LAK on r²SCAN geometries gives a Zn atom (bonded to 4 O at 1.93 to 2.25 Å) in amorphous indium gallium zinc oxide with an atomic ratio of In:Ga:Zn = 1:1:4 (defect-free, quenched sample 2) (remark: such values missed their lab check; a learned potential made the glass) a quadrupole coupling C_Q of ⁶⁷Zn of 28.1 MHz. r2SCAN meta-GGA predicts that a Zn atom (bonded to 4 O; 3.52 Å from the defect) at an O vacancy holding one H (charge -1; as H on metal; the missing O was bonded to 4 Zn; nearest metals Zn at 1.7 Å, Zn at 2.1 Å, Zn at 2.2 Å, Zn at 2.7 Å and Ga at 3.1 Å) in Ga-Zn-O in the amorphous phase (Ga:Zn at. ratio 1:5) (remark: such values missed their lab check; a learned potential made the glass; it may ionize in a larger cell; metals trap two of the electrons, and in HSE06 such forms are almost never as stable as charge +1) has a quadrupole coupling C_Q of ⁶⁷Zn of 17.8 MHz and a field-gradient asymmetry η of 0.71. HSE06 on r²SCAN geometries gives a Zn atom (bonded to 4 O; 3.95 Å from the defect) at an O vacancy holding one H (charge +1; as H on metal; the missing O was bonded to 4 Zn; nearest metals Zn at 2.0 Å, Zn at 2.1 Å, Zn at 2.2 Å, Zn at 2.6 Å and Zn at 3.6 Å) in In-Zn-O in the amorphous phase (In:Zn at. ratio 1:5) (remark: such values missed their lab check; a learned potential made the glass; includes a lasting rearrangement of the glass) a quadrupole coupling C_Q of ⁶⁷Zn of -22.2 MHz. HSE06 on r²SCAN geometries gives a Zn atom (bonded to 4 O at 1.93 to 2.06 Å) in amorphous indium gallium zinc oxide with an atomic ratio of In:Ga:Zn = 3:1:2 (defect-free, quenched sample 3) (remark: such values missed their lab check; a learned potential made the glass) a quadrupole coupling C_Q of ⁶⁷Zn of 29.2 MHz. HSE06 on r²SCAN geometries predicts that a Zn atom (bonded to 4 O; 3.99 Å from the defect) at an O vacancy (charge +2; the missing O was bonded to 4 In; nearest metals In at 2.1 Å, In at 2.2 Å, In at 2.4 Å, In at 2.8 Å and In at 3.6 Å) in In-Zn-O in the amorphous phase (In:Zn at. ratio 5:1) (remark: such values missed their lab check; a learned potential made the glass) has a quadrupole coupling C_Q of ⁶⁷Zn of -18.5 MHz. LAK on r²SCAN geometries gives a Zn atom (bonded to 4 O at 1.94 to 2.01 Å) in amorphous indium gallium zinc oxide with an atomic ratio of In:Ga:Zn = 3:2:1 (defect-free, quenched sample 2) (remark: such values missed their lab check; a learned potential made the glass) a quadrupole coupling C_Q of ⁶⁷Zn of -16.9 MHz. LAK on r²SCAN geometries gives a Zn atom (bonded to 4 O at 1.89 to 2.04 Å) (the higher in coupling of 2 such) in amorphous In-Zn oxide (In:Zn = 1:1) (defect-free, quenched sample 1) (remark: such values missed their lab check; a learned potential made the glass) a quadrupole coupling C_Q of ⁶⁷Zn of -23.0 MHz. r²SCAN with semicore states gives a Zn atom (bonded to 4 O at 1.87 to 2.03 Å) in amorphous indium gallium zinc oxide with an atomic ratio of In:Ga:Zn = 5:1:6 (defect-free, quenched sample 3) (remark: such values missed their lab check; a learned potential made the glass) a quadrupole coupling C_Q of ⁶⁷Zn of -20.7 MHz. r2SCAN meta-GGA gives a Zn atom (bonded to 4 O; 3.78 Å from the defect) at an O vacancy holding one H (charge +1; as H on metal; the missing O was bonded to 3 In and 1 Ga; nearest metals Ga at 1.8 Å, In at 2.4 Å, In at 2.5 Å, In at 2.5 Å and Ga at 3.6 Å) in amorphous indium gallium zinc oxide with an atomic ratio of In:Ga:Zn = 2:1:2 (remark: such values missed their lab check; a learned potential made the glass) a quadrupole coupling C_Q of ⁶⁷Zn of 8.6 MHz and a field-gradient asymmetry η of 0.73. r2SCAN meta-GGA predicts that a Zn atom (bonded to 4 O at 1.92 to 1.99 Å) (the lower in coupling of 2 such) in amorphous InGaZnO4 of low density (5.53 g/cm³) (defect-free, quenched sample 6) (remark: such values missed their lab check; a learned potential made the glass) has a quadrupole coupling C_Q of ⁶⁷Zn of -15.7 MHz and a field-gradient asymmetry η of 0.44. LAK on r²SCAN geometries gives a Zn atom (bonded to 4 O; 2.79 Å from the defect) at interstitial H (charge -1; as H on metal; nearest metals Zn at 1.7 Å, In at 1.9 Å, Zn at 2.8 Å, Zn at 2.9 Å and Zn at 3.2 Å) in amorphous In-Ga-Zn oxide (In:Ga:Zn = 1:3:6) (remark: such values missed their lab check; a learned potential made the glass; usually not the lowest form at this charge) a quadrupole coupling C_Q of ⁶⁷Zn of -19.0 MHz. r2SCAN meta-GGA predicts that a Zn atom (bonded to 4 O; 3.15 Å from the defect) at interstitial H (charge -1; as H on metal; nearest metals Zn at 1.7 Å, Zn at 1.7 Å, Zn at 2.6 Å, In at 3.0 Å and Zn at 3.1 Å) in In-Zn-O in the amorphous phase (In:Zn at. ratio 1:3) (remark: such values missed their lab check; a learned potential made the glass; usually not the lowest form at this charge; includes a lasting rearrangement of the glass) has a quadrupole coupling C_Q of ⁶⁷Zn of -14.9 MHz and a field-gradient asymmetry η of 0.43. r2SCAN meta-GGA predicts that a Zn atom (bonded to 6 O; to 4 O without the defect; 2.65 Å from the defect) at interstitial H (charge -1; as a hydroxyl; nearest metals Ga at 2.3 Å, Zn at 2.3 Å, Zn at 2.4 Å, Zn at 2.6 Å and Zn at 2.7 Å) in Ga-Zn-O in the amorphous phase (Ga:Zn at. ratio 1:2) (remark: such values missed their lab check; a learned potential made the glass; metals trap two of the electrons, and in HSE06 such forms are almost never as stable as charge +1; includes a lasting rearrangement of the glass) has a quadrupole coupling C_Q of ⁶⁷Zn of -9.7 MHz and a field-gradient asymmetry η of 0.26. r2SCAN meta-GGA predicts that a Zn atom (bonded to 4 O; 2.42 Å from the defect) at interstitial H (charge -1; as a hydroxyl; nearest metals Zn at 2.4 Å, Ga at 2.6 Å, Ga at 2.7 Å, Zn at 3.0 Å and Ga at 3.0 Å) in amorphous indium gallium zinc oxide with an atomic ratio of In:Ga:Zn = 1:1:2 (remark: such values missed their lab check; a learned potential made the glass; metals trap two of the electrons, and in HSE06 such forms are almost never as stable as charge +1) has a quadrupole coupling C_Q of ⁶⁷Zn of 47.3 MHz and a field-gradient asymmetry η of 0.32. HSE06 on r²SCAN geometries predicts that a Zn atom (bonded to 4 O; 3.77 Å from the defect) at an O vacancy (charge 0; the missing O was bonded to 3 Ga; nearest metals Ga at 1.4 Å, Ga at 1.7 Å, Ga at 2.1 Å, Ga at 3.5 Å and Ga at 3.5 Å) in amorphous indium gallium zinc oxide with an atomic ratio of In:Ga:Zn = 1:3:2 (remark: such values missed their lab check; a learned potential made the glass) has a quadrupole coupling C_Q of ⁶⁷Zn of 27.9 MHz. HSE06 on r²SCAN geometries gives a Zn atom (bonded to 4 O at 1.95 to 2.03 Å) in amorphous indium gallium zinc oxide with an atomic ratio of In:Ga:Zn = 2:1:1 (defect-free, quenched sample 4) (remark: such values missed their lab check; a learned potential made the glass) a quadrupole coupling C_Q of ⁶⁷Zn of -19.9 MHz. HSE06 on r²SCAN geometries predicts that a Zn atom (bonded to 4 O; 3.96 Å from the defect) at interstitial H (charge -1; as H on metal; nearest metals Zn at 1.7 Å, Ga at 1.7 Å, Zn at 2.8 Å, Zn at 2.9 Å and Ga at 3.1 Å) in amorphous indium gallium zinc oxide with an atomic ratio of In:Ga:Zn = 5:1:3 (remark: such values missed their lab check; a learned potential made the glass; usually not the lowest form at this charge; includes a lasting rearrangement of the glass; the sign means little, as η is near 1) has a quadrupole coupling C_Q of ⁶⁷Zn of -16.5 MHz. HSE06 on r²SCAN geometries gives a Zn atom (bonded to 5 O; 3.29 Å from the defect) at an O vacancy holding two H (charge 0; as two H on metals; the missing O was bonded to 1 In, 2 Ga and 1 Zn; nearest metals Ga at 1.8 Å, Ga at 2.1 Å, In at 2.1 Å, Zn at 2.6 Å and Zn at 3.6 Å) in amorphous indium gallium zinc oxide with an atomic ratio of In:Ga:Zn = 1:2:1 (remark: such values missed their lab check; a learned potential made the glass) a quadrupole coupling C_Q of ⁶⁷Zn of -18.6 MHz. LAK on r²SCAN geometries predicts that a Zn atom (bonded to 4 O at 1.87 to 2.03 Å) in amorphous indium gallium zinc oxide with an atomic ratio of In:Ga:Zn = 4:2:3 (defect-free, quenched sample 3) (remark: such values missed their lab check; a learned potential made the glass) has a quadrupole coupling C_Q of ⁶⁷Zn of -17.4 MHz. HSE06 on r²SCAN geometries predicts that a Zn atom (bonded to 5 O; 2.98 Å from the defect) at interstitial H (charge +1; as a hydroxyl; nearest metals Zn at 2.5 Å, Zn at 2.6 Å, In at 2.6 Å, In at 2.6 Å and Zn at 2.8 Å) in In-Zn-O in the amorphous phase (In:Zn at. ratio 1:2) (remark: such values missed their lab check; a learned potential made the glass) has a quadrupole coupling C_Q of ⁶⁷Zn of -16.5 MHz. r²SCAN with semicore states predicts that a Zn atom (bonded to 5 O at 1.92 to 2.17 Å) in amorphous indium gallium zinc oxide with an atomic ratio of In:Ga:Zn = 3:1:1 (defect-free, quenched sample 1) (remark: such values missed their lab check; a learned potential made the glass) has a quadrupole coupling C_Q of ⁶⁷Zn of 28.5 MHz.